CaC2-type YC2, (001) surface plane, 6.1 Å thick film / HSE06 hybrid DFT / DOS near EF (about ±0.2 eV): 0.251 states/eV per atom
Zr2TaTe6 [C2/m], sheet, 1 layer / DFT-LDA / DOS near EF (about ±0.2 eV): 0.499 states/eV per atom
tetragonal Sc5Sb4S [I4/mmm, tetragonal], (001) surface plane, 14.2 Å thick film / r2SCAN meta-GGA / DOS near EF (about ±0.2 eV): 0.243 states/eV per atom
monoclinic Pt2Se3Te [Pm, monoclinic], two-dimensional crystal, number of layers: 3 / DFT-LDA / DOS near EF (about ±0.2 eV): 0.228 states/eV per atom
Ba4PdCuZn2 [P-6m2], (11-20) surface, 4.5 Å film / r2SCAN meta-GGA (remark: doubtful) / DOS near EF (about ±0.2 eV): 0.795 states/eV per atom
ScTaN2 [P63/mmc], (11-20) surface, 7.6 Å film / DFT (PBEsol) / DOS near EF (about ±0.2 eV): 0.385 states/eV per atom
Hf4FeGa [P4/mcc], (101) surface, 8.3 Å film / MS1 / DOS near EF (about ±0.2 eV): 1.173 states/eV per atom
tetragonal ZrTi4Co [P4/mmm, tetragonal], (110) surface plane, 6.3 Å thick film / r2SCAN meta-GGA / DOS near EF (about ±0.2 eV): 1.010 states/eV per atom / spin polarization near the Fermi level: 8.97 % / maximum local spin moment: 1.306 μB
tetragonal Y5AuSe4 [I4/m, tetragonal], (100) surface plane, 9.0 Å thick film / DFT (PBEsol) / DOS near EF (about ±0.2 eV): 0.606 states/eV per atom
Cr3N2 [R-3c], (0001) surface, 4.7 Å film / DFT (PBEsol) / DOS near EF (about ±0.2 eV): 0.749 states/eV per atom
Hf2CuGe [P21/m], (010) surface, 3.7 Å film / HSE06 hybrid DFT / DOS near EF (about ±0.2 eV): 0.765 states/eV per atom
tetragonal BaPt2Zn4 [P42/mnm, tetragonal], (100) surface plane, 11.8 Å thick film / r2SCAN meta-GGA / DOS near EF (about ±0.2 eV): 0.334 states/eV per atom
tetragonal Sc2ZrIn [I4/mmm, tetragonal], (100) surface plane, 13.1 Å thick film / vdW-DF-cx / DOS near EF (about ±0.2 eV): 1.618 states/eV per atom
tetragonal LaRh2P2 [I4/mmm, tetragonal] / DFT (PBEsol) / DOS near EF (about ±0.2 eV): 0.407 states/eV per atom / arithmetic mean of the Voigt and Reuss shear moduli: 79.57 GPa / Young's modulus (Voigt–Reuss–Hill average): 206.8 GPa / elastic stiffness c11: 264.3 GPa / elastic stiffness c12: 116.0 GPa / elastic stiffness c13: 125.6 GPa
Sc5SiS5 [C2/m], (100) surface, 5.5 Å film / DFT (PBEsol) / DOS near EF (about ±0.2 eV): 0.318 states/eV per atom
Ru2Rh3Pt4 [C2/m] / r2SCAN meta-GGA / DOS near EF (about ±0.2 eV): 1.205 states/eV per atom
VNi [P4/nmm], (001) surface, 10.8 Å film / WC / DOS near EF (about ±0.2 eV): 1.029 states/eV per atom / spin polarization near the Fermi level: 23.58 % / maximum local spin moment: 1.786 μB
tetragonal CaNi4Sn6 [I-42m, tetragonal], (001) surface plane, 14.0 Å thick film / r2SCAN+rVV10 / DOS near EF (about ±0.2 eV): 0.430 states/eV per atom
tetragonal Hf2In5 [P4/mbm, tetragonal], (100) surface plane, 5.1 Å thick film / WC / DOS near EF (about ±0.2 eV): 0.806 states/eV per atom
tetragonal Mg3Rh2Cu [P4/mmm, tetragonal] / optB88-vdW / DOS near EF (about ±0.2 eV): 0.334 states/eV per atom
orthorhombic Ta11W [Cmmm, orthorhombic], (010) surface plane, 6.9 Å thick film / r2SCAN meta-GGA / DOS near EF (about ±0.2 eV): 1.229 states/eV per atom
TiTaMoAl [P4mm], (110) surface, 9.2 Å film / GAM / DOS near EF (about ±0.2 eV): 0.836 states/eV per atom
tetragonal Zr5Fe4Rh [P4/mmm, tetragonal] / r2SCAN meta-GGA / DOS near EF (about ±0.2 eV): 0.591 states/eV per atom / spin polarization near the Fermi level: 19.69 % / maximum local spin moment: 1.322 μB
trigonal YScPd2Ga2 [P-3m1, trigonal], (10-10) surface plane, 11.4 Å thick film / DFT (PBEsol) / DOS near EF (about ±0.2 eV): 0.798 states/eV per atom
TiRhGe [P63/mmc], (11-20) surface, 8.6 Å film / r2SCAN+D3(BJ) / DOS near EF (about ±0.2 eV): 0.752 states/eV per atom
TiAl3N4 [I4/mmm] / r2SCAN meta-GGA / DOS near EF (about ±0.2 eV): 0.288 states/eV per atom
monoclinic Ag3Al [C2/c, monoclinic], (001) surface plane, 4.7 Å thick film / DFT (PBEsol) / DOS near EF (about ±0.2 eV): 0.426 states/eV per atom
TiCoGe2 [P4/nmm] / optPBE-vdW / DOS near EF (about ±0.2 eV): 0.621 states/eV per atom
tetragonal V5Ir4Pt [P4/mmm, tetragonal], (110) surface plane, 7.7 Å thick film / vdW-DF3-opt1 / DOS near EF (about ±0.2 eV): 1.304 states/eV per atom
Zr4FeAg, slab model of the (110) surface, about 9 Å thick, with titanium in place of the outermost zirconium / vdW-DF-cx / DOS near EF (about ±0.2 eV): 1.103 states/eV per atom
orthorhombic MoReSe4 [Pmmn, orthorhombic], two-dimensional crystal, 1-layer / rVV10 / DOS near EF (about ±0.2 eV): 0.453 states/eV per atom
hexagonal Ni3N / r2SCAN meta-GGA / DOS near EF (about ±0.2 eV): 0.569 states/eV per atom